Task: estimate the rev-vdW-DF2//r²SCAN+rVV10 result for the reaction O-H* + RuO4 → O-RuO3(OH)* at a full inhibitor layer of 2,2,6,6-tetramethyl-3,5-heptanedione (enol) (bound by Hthd + OH* → C11H19O2* + H2O; 1.4 per nm²), less one molecule per cell, on amorphous SiO₂ surface bearing 4.1 OH groups per nm² (A = 1.45 nm² per cell) (remark: not checked against measurements; one patch of a glass that a learned potential made; the slab has a lower form).
Answer: energy of the transition state with respect to the separated reactants 0.73 eV, transition-state energy relative to the adsorbed state 1.12 eV, ΔE_TS, inhibited minus uninhibited surface, each at its best site 0.02 eV and adsorbed-product state energy with respect to the isolated reactants 0.61 eV